{"compound": "cubic Nb21Mg6C26", "space_group": "Fm-3m, #225", "method": "LDA", "net spin moment [μB/atom]": 0.0}
{"compound": "triclinic ordered LiSr2Mg0.5Zn1.5GaN4", "space_group": "P1, #1", "method": "r2SCAN", "net spin moment [μB/atom]": 0.0}
{"compound": "hexagonal W3Ti2N6", "space_group": "P6322, #182", "method": "r2SCAN", "net spin moment [μB/atom]": 0.0}
{"compound": "orthorhombic Pt2RhAs4P2", "space_group": "Pbca, #61", "method": "r2SCAN", "net spin moment [μB/atom]": 0.0}
{"compound": "orthorhombic ScLaGe", "space_group": "Pnma, #62", "method": "r2SCAN", "net spin moment [μB/atom]": 0.6}
{"compound": "rhombohedral B6P", "space_group": "R-3m, #166", "method": "r2SCAN", "net spin moment [μB/atom]": 0.0}
{"compound": "hexagonal V3Pb4AgO12", "space_group": "P63, #173", "method": "HSE06", "net spin moment [μB/atom]": 0.0}
{"compound": "GeSi7", "space_group": "I213", "method": "r2SCAN+rVV10", "net spin moment [μB/atom]": 0.0}
{"compound": "tetragonal GaPt5Hf", "space_group": "P4/mmm, #123", "method": "r2SCAN", "net spin moment [μB/atom]": 0.0}
{"compound": "monoclinic ordered Hf0.5Zr0.5O2", "space_group": "Pc, #7", "method": "r2SCAN", "net spin moment [μB/atom]": 0.0}
{"compound": "tetragonal PdRh3Fe2", "space_group": "P4/mmm, #123", "method": "r2SCAN", "net spin moment [μB/atom]": 0.0}
{"compound": "monoclinic Al8Ba2S13", "space_group": "Pm, #6", "method": "r2SCAN", "net spin moment [μB/atom]": 0.0}
{"compound": "rhombohedral GaCdSbS", "space_group": "R3m, #160", "method": "r2SCAN+rVV10", "net spin moment [μB/atom]": 0.0}
{"compound": "monoclinic SnAs2O7", "space_group": "P21, #4", "method": "r2SCAN", "net spin moment [μB/atom]": 0.0}
{"compound": "tetragonal Ti3Rh4Te4", "space_group": "I-42m, #121", "method": "r2SCAN+rVV10", "net spin moment [μB/atom]": 0.0}
{"compound": "Li6OTe2", "space_group": "Fm-3m", "method": "r2SCAN", "net spin moment [μB/atom]": 0.0}